At the HSE06@PBE level, an isolated sheet of MgZnCl$_{4}$ in C2/m (4 ML) shows an electron affinity of 3.0 eV.
At the PBE level, the (100) surface of GeSi5 in I-4m2 (3.9 Å film, hydrogen-capped) shows an electron affinity of 3.0 eV.
At the PBEsol level, the (100) surface of SnGeO4 in P-421m (4.6 Å film) shows an electron affinity of 5.8 eV.
According to PBEsol, the GaAl$_{2}$As$_{3}$ (11$\bar{2}$0) surface in P3m1 (slab thickness = 6.0 Å) has an electron affinity of 5.1 eV.